| Crystal | Space group | Method | Result |
|---|---|---|---|
| Sr₃PdCu | P2₁/m | r2SCAN meta-GGA | single-crystal elastic constant C44 17.7 GPa; single-crystal elastic constant C55 10.5 GPa; single-crystal elastic constant C66 11.7 GPa; single-crystal elastic constant C15 9.8 GPa; single-crystal elastic constant C25 -4.5 GPa; single-crystal elastic constant C35 -2.0 GPa |
| Mg₂Ge₂As₃P | C2 | r2SCAN meta-GGA | single-crystal elastic constant C46 3.1 GPa |
| C24H16Cl4Cu2FeN8 | P-1 | r²SCAN+rVV10 | single-crystal elastic constant C45 -0.7 GPa; single-crystal elastic constant C46 3.9 GPa; single-crystal elastic constant C56 -0.1 GPa |
| C10H10LiNO3 | C2 | r²SCAN+rVV10 | single-crystal elastic constant C46 1.2 GPa |
| FeCoNiPt | Pmmm | r2SCAN meta-GGA | single-crystal elastic constant C11 288 GPa; single-crystal elastic constant C12 193 GPa; single-crystal elastic constant C13 163 GPa; single-crystal elastic constant C22 262 GPa; single-crystal elastic constant C23 158 GPa; single-crystal elastic constant C33 337 GPa |
| SrPd₂Al₈ | C2/m | r2SCAN meta-GGA | single-crystal elastic constant C46 -20.1 GPa |
| HfAuIn₂ | P4/mmm | r2SCAN meta-GGA | single-crystal elastic constant C11 155 GPa; single-crystal elastic constant C12 98.5 GPa; single-crystal elastic constant C13 84.4 GPa; single-crystal elastic constant C33 164 GPa; single-crystal elastic constant C44 53.7 GPa; single-crystal elastic constant C66 50.1 GPa |
| Y₂Pd₂Ga | Immm | r2SCAN meta-GGA | single-crystal elastic constant C44 13.9 GPa; single-crystal elastic constant C55 25.9 GPa; single-crystal elastic constant C66 50.8 GPa |
| Ba₄Rh₃O₁₀ | P2₁/c | r2SCAN meta-GGA | single-crystal elastic constant C44 43.3 GPa; single-crystal elastic constant C55 41.1 GPa; single-crystal elastic constant C66 47.4 GPa; single-crystal elastic constant C15 -1.3 GPa; single-crystal elastic constant C25 6.4 GPa; single-crystal elastic constant C35 -2.5 GPa |
| SrInF₅ | C2/c | r2SCAN meta-GGA | single-crystal elastic constant C46 10.5 GPa |
| strontium fluorapatite (Sr₅(PO₄)₃F) | - | r2SCAN meta-GGA | single-crystal elastic constant C11 138 GPa; single-crystal elastic constant C12 53.6 GPa; single-crystal elastic constant C13 52.2 GPa; single-crystal elastic constant C33 161 GPa; single-crystal elastic constant C44 40.1 GPa |
| Hf₂Zn₃In₃ | Pmmm | r2SCAN meta-GGA | single-crystal elastic constant C44 65.9 GPa; single-crystal elastic constant C55 62.8 GPa; single-crystal elastic constant C66 66.2 GPa |
| ScNi4Rh | F-43m | r2SCAN meta-GGA | single-crystal elastic constant C11 298 GPa; single-crystal elastic constant C12 132 GPa; single-crystal elastic constant C44 95.2 GPa |
| C₁₄H₁₂O₈S₄ | P1̄ | r²SCAN+rVV10 | single-crystal elastic constant C45 3.5 GPa; single-crystal elastic constant C46 -3.7 GPa; single-crystal elastic constant C56 -3.4 GPa |
| Y₇PtS₅ | Cmcm | r2SCAN meta-GGA | single-crystal elastic constant C44 38.5 GPa; single-crystal elastic constant C55 47.9 GPa; single-crystal elastic constant C66 69.9 GPa |
| CH₆MnN₁₀ | P2₁/c | r²SCAN+rVV10 | single-crystal elastic constant C44 6.3 GPa; single-crystal elastic constant C55 17.6 GPa; single-crystal elastic constant C66 9.5 GPa; single-crystal elastic constant C15 -1.1 GPa; single-crystal elastic constant C25 0.4 GPa; single-crystal elastic constant C35 -10.6 GPa |
| Y6GaSe3S2 | C2/m | r2SCAN meta-GGA | single-crystal elastic constant C44 66.7 GPa; single-crystal elastic constant C55 66.7 GPa; single-crystal elastic constant C66 50.8 GPa; single-crystal elastic constant C15 -23.1 GPa; single-crystal elastic constant C25 22.7 GPa; single-crystal elastic constant C35 0.1 GPa |
| zinc-blende BePo | F4̄3m | r2SCAN meta-GGA | single-crystal elastic constant C11 84.3 GPa; single-crystal elastic constant C12 33.9 GPa; single-crystal elastic constant C44 42.8 GPa |
| wurtz-stannite Ag₂CdSiS₄ | - | r2SCAN meta-GGA | single-crystal elastic constant C44 13.4 GPa; single-crystal elastic constant C55 15.6 GPa; single-crystal elastic constant C66 13.8 GPa |
| Ti₃Ru | Immm | r2SCAN meta-GGA | single-crystal elastic constant C11 291 GPa; single-crystal elastic constant C12 88.5 GPa; single-crystal elastic constant C13 101 GPa; single-crystal elastic constant C22 267 GPa; single-crystal elastic constant C23 98.4 GPa; single-crystal elastic constant C33 269 GPa |
| CuInZrSe₃ | P2₁/m | r2SCAN meta-GGA | single-crystal elastic constant C46 3.8 GPa |
| ordered Sr₀.₃Ca₀.₇ | C2/m | r2SCAN meta-GGA | single-crystal elastic constant C46 0.1 GPa |
| Mn₂Co₄GaSi | R3̄m | r2SCAN meta-GGA | single-crystal elastic constant C11 406 GPa; single-crystal elastic constant C12 139 GPa; single-crystal elastic constant C13 108 GPa; single-crystal elastic constant C33 437 GPa; single-crystal elastic constant C44 104 GPa; single-crystal elastic constant C14 -43.6 GPa |
| YTiSi | P4/nmm | r2SCAN meta-GGA | single-crystal elastic constant C11 149 GPa; single-crystal elastic constant C12 84.4 GPa; single-crystal elastic constant C13 48.8 GPa; single-crystal elastic constant C33 176 GPa; single-crystal elastic constant C44 64.0 GPa; single-crystal elastic constant C66 95.6 GPa |
| ordered In₀.₂₅Ga₀.₅Al₀.₂₅ | Pmmm | r2SCAN meta-GGA | single-crystal elastic constant C44 18.7 GPa; single-crystal elastic constant C55 17.1 GPa; single-crystal elastic constant C66 7.0 GPa |
| AgBiCo₂F₈ | Cmmm | r²SCAN+U | single-crystal elastic constant C44 32.4 GPa; single-crystal elastic constant C55 3.8 GPa; single-crystal elastic constant C66 1.0 GPa |
| La3SiBr3 | I4132 | r²SCAN+rVV10 | single-crystal elastic constant C11 94.2 GPa; single-crystal elastic constant C12 5.9 GPa; single-crystal elastic constant C44 10.3 GPa |
| Sr6AsP2N | P21/c | r²SCAN+rVV10 | single-crystal elastic constant C46 2.9 GPa |
| GaAl3N4 | Pmn21 | r2SCAN meta-GGA | single-crystal elastic constant C11 396 GPa; single-crystal elastic constant C12 136 GPa; single-crystal elastic constant C13 101 GPa; single-crystal elastic constant C22 395 GPa; single-crystal elastic constant C23 101 GPa; single-crystal elastic constant C33 398 GPa |
| Pb₂SiS₄ | P2₁/c | r2SCAN meta-GGA | single-crystal elastic constant C44 12.3 GPa; single-crystal elastic constant C55 15.1 GPa; single-crystal elastic constant C66 10.7 GPa; single-crystal elastic constant C15 -5.3 GPa; single-crystal elastic constant C25 2.2 GPa; single-crystal elastic constant C35 9.0 GPa |
| La₅SbTe₄ | I4/mmm | r²SCAN+rVV10 | single-crystal elastic constant C11 98.0 GPa; single-crystal elastic constant C12 69.2 GPa; single-crystal elastic constant C13 14.9 GPa; single-crystal elastic constant C33 148 GPa; single-crystal elastic constant C44 13.1 GPa; single-crystal elastic constant C66 70.1 GPa |
| Hf₃Ir₅B₂ | P4/mbm | r2SCAN meta-GGA | single-crystal elastic constant C11 466 GPa; single-crystal elastic constant C12 176 GPa; single-crystal elastic constant C13 178 GPa; single-crystal elastic constant C33 450 GPa; single-crystal elastic constant C44 126 GPa; single-crystal elastic constant C66 166 GPa |